Task: estimate the HSE06 result for an adatom of W on free-standing monolayer WS2 (2H) under 4% biaxial tension (remark: the adatom has sunk in, nearly as a split interstitial; the same atoms are lower as another defect; not checked against measurements).
Answer: binding energy of the free neutral atom to the sheet (positive if bound) 2.25 eV